Relaxed structures from a DFT study of the aqueous equilibrium [Ru(C2H8N2)(H2O)4]²⁺ + C2H8N2 ⇌ [Ru(C2H8N2)2(H2O)2]²⁺ + 2 H2O; ligand, in any protonation state: ethylenediamine

They can include metastable forms and fragments. Learned potentials proposed many of the starting structures.

A dissolved species (4 C, 20 H, 4 N, 2 O and 1 Ru atoms, charge +2, singlet), relaxed in B3LYP-D4 in a continuum of water:
31
pbc="F F F"
Ru -0.488 -0.224 -0.014
N -1.128 1.338 1.311
C -0.886 2.64 0.64
C 0.435 2.566 -0.105
N 0.4 1.39 -1.013
H -0.593 1.305 2.184
H -2.11 1.281 1.597
H -1.708 2.812 -0.071
H -0.878 3.475 1.36
H 1.264 2.419 0.605
H 0.623 3.498 -0.661
H -0.154 1.627 -1.843
H 1.345 1.203 -1.362
N 1.267 -0.62 1.062
C 2.227 -1.337 0.183
C 1.463 -2.373 -0.624
N 0.347 -1.696 -1.333
H 1.047 -1.213 1.869
H 1.721 0.212 1.451
H 2.687 -0.596 -0.489
H 3.03 -1.813 0.768
H 2.137 -2.892 -1.324
H 1.028 -3.126 0.05
H 0.71 -1.249 -2.18
H -0.319 -2.399 -1.666
O -2.305 0.098 -1.23
O -1.478 -1.84 1.121
H -2.371 -1.606 1.422
H -3.041 0.514 -0.752
H -2.677 -0.725 -1.585
H -1.594 -2.669 0.629

A dissolved species (4 C, 20 H, 4 N, 2 O and 1 Ru atoms, charge +2, singlet), relaxed in B3LYP-D4 in a continuum of water:
31
pbc="F F F"
Ru 0.272 -0.465 -0.186
N 0.659 0.498 -2.058
C -0.474 1.412 -2.345
C -1.767 0.718 -1.954
N -1.662 0.28 -0.536
H 1.538 1.02 -2.099
H 0.722 -0.203 -2.803
H -0.501 1.71 -3.406
H -0.336 2.321 -1.74
H -2.63 1.385 -2.105
H -1.915 -0.179 -2.574
H -1.866 1.079 0.073
H -2.404 -0.399 -0.338
N -0.225 -1.298 1.729
C 0.347 -0.412 2.775
C 0.157 1.033 2.347
N 0.74 1.207 0.99
H -1.241 -1.346 1.848
H 0.108 -2.254 1.874
H 1.421 -0.639 2.862
H -0.118 -0.588 3.759
H -0.916 1.271 2.286
H 0.618 1.72 3.074
H 0.424 2.098 0.598
H 1.758 1.295 1.073
O 2.318 -1.252 0.044
O -0.191 -2.285 -1.355
H 2.989 -0.743 -0.438
H 0.519 -2.945 -1.3
H 2.644 -1.286 0.958
H -0.987 -2.752 -1.056

A dissolved species (4 C, 20 H, 4 N, 2 O and 1 Ru atoms, charge +2, singlet), relaxed in B3LYP-D4 in a continuum of water:
31
pbc="F F F"
Ru 0.501 0.015 0.196
N 0.733 -1.859 -0.824
C -0.231 -2.824 -0.237
C -1.539 -2.102 0.034
N -1.258 -0.905 0.87
H 0.536 -1.75 -1.823
H 1.677 -2.252 -0.777
H 0.195 -3.195 0.708
H -0.397 -3.689 -0.898
H -1.983 -1.754 -0.912
H -2.263 -2.774 0.523
H -2.079 -0.294 0.874
H -1.134 -1.199 1.844
N -0.535 0.926 -1.389
C -0.626 2.388 -1.134
C -0.917 2.607 0.34
N 0.115 1.898 1.138
H -0.101 0.77 -2.304
H -1.483 0.547 -1.479
H -1.4 2.858 -1.76
H 0.344 2.838 -1.397
H -1.898 2.176 0.598
H -0.947 3.684 0.573
H -0.188 1.84 2.113
H 0.972 2.46 1.151
O 2.404 0.898 -0.502
O 1.55 -0.838 1.941
H 3.182 0.435 -0.151
H 2.519 0.877 -1.465
H 2.112 -0.196 2.403
H 2.138 -1.585 1.745

A dissolved species (4 C, 20 H, 4 N, 2 O and 1 Ru atoms, charge +2, singlet), relaxed in B3LYP-D4 in a continuum of water:
31
pbc="F F F"
Ru 0.318 0.411 -0.104
N -0.082 -1.416 -1.056
C 1.089 -2.32 -0.895
C 1.638 -2.163 0.512
N 1.921 -0.725 0.752
H -0.289 -1.309 -2.053
H -0.911 -1.874 -0.662
H 1.85 -2.02 -1.631
H 0.816 -3.369 -1.094
H 2.537 -2.784 0.648
H 0.886 -2.486 1.249
H 2.065 -0.569 1.753
H 2.812 -0.481 0.309
N -1.383 1.419 -0.927
C -2.59 0.938 -0.206
C -2.256 0.819 1.27
N -1.052 -0.043 1.42
H -1.299 2.433 -0.798
H -1.512 1.284 -1.933
H -3.45 1.611 -0.355
H -2.855 -0.049 -0.615
H -2.014 1.81 1.683
H -3.111 0.414 1.833
H -1.342 -1.026 1.386
H -0.662 0.084 2.358
O 0.814 2.293 0.942
O 1.691 0.939 -1.754
H 1.03 3.022 0.338
H 1.584 2.222 1.528
H 2.471 1.437 -1.459
H 1.286 1.497 -2.436

A dissolved species with 12 outer waters (4 C, 44 H, 4 N, 14 O and 1 Ru atoms, charge +2, singlet), relaxed in B3LYP-D4 in a continuum of water:
67
pbc="F F F"
Ru -1.161 -0.062 -0.593
N -1.378 -2.154 -1.03
C -2.381 -2.708 -0.088
C -3.518 -1.711 0.054
N -2.958 -0.396 0.462
H -1.7 -2.302 -1.99
H -0.504 -2.679 -0.949
H -1.887 -2.854 0.885
H -2.764 -3.685 -0.424
H -4.023 -1.579 -0.916
H -4.265 -2.073 0.779
H -3.665 0.329 0.316
H -2.788 -0.406 1.472
N -2.28 0.616 -2.25
C -2.165 2.097 -2.352
C -2.147 2.694 -0.955
N -1.082 2.032 -0.168
H -1.99 0.198 -3.138
H -3.268 0.366 -2.15
H -2.988 2.521 -2.949
H -1.221 2.326 -2.865
H -3.107 2.509 -0.45
H -2 3.786 -1.011
H -1.199 2.248 0.83
H -0.173 2.421 -0.438
O 0.707 0.088 -1.732
O -0.012 -0.604 1.197
H 1.36 0.715 -1.323
H 0.61 0.413 -2.663
H 0.628 0.112 1.448
H 0.55 -1.418 1.095
O 4.318 -0.446 -0.583
H 4.17 -0.644 0.368
H 3.732 -1.085 -1.044
O 0.67 1.227 -4.198
H 1.357 0.862 -4.776
H 1.073 2.037 -3.796
O 0.161 -4.983 1.402
H -0.68 -4.929 0.921
H 0.558 -5.819 1.108
O -1.538 2.377 2.855
H -0.67 2.635 3.225
H -1.62 1.423 3.077
O 2.293 -2.1 -1.651
H 1.655 -1.353 -1.787
H 2.257 -2.643 -2.452
O -1.685 -0.393 3.31
H -0.998 -0.604 2.63
H -1.343 -0.733 4.15
O 1.852 1.204 1.907
H 2.52 0.536 2.179
H 1.663 1.786 2.677
O 3.491 -1.02 2.057
H 4.049 -1.391 2.757
H 2.862 -1.735 1.801
O 1.667 3.307 -2.713
H 2.064 2.809 -1.961
H 2.38 3.866 -3.056
O 1.626 -2.705 0.924
H 1.865 -2.668 -0.032
H 1.151 -3.557 1.072
O 2.588 1.708 -0.659
H 2.312 1.703 0.289
H 3.304 1.027 -0.701
O 1.064 2.941 3.905
H 1.431 3.837 3.852
H 1.168 2.682 4.835
